Calculated properties

DFT (r2SCAN) predicts that Ti on B's site in cubic BAs [F-43m] (net spin 0 μB at charge +1 and 1 μB at charge 0, in a metastable form at charge +1) has a mass-weighted displacement ΔQ between the charge states (+1/0) of 0.57 amu^½ Å and a largest displacement of an atom between the charge states (+1/0) of 0.02 Å.